Simulation summary

| Compound | Symmetry | Method | Remark | Alloy formation enthalpy from the P3m1 parent compounds Hf2SnS2Se4 and Zr2SnS2Se4 [meV per atom] |
|---|---|---|---|---|
| Hf3 S4 Se8 Sn2 Zr1 | Cm | HSE06+D3(BJ) | doubtful: it includes the strain energy of another functional's geometry | 0.998 |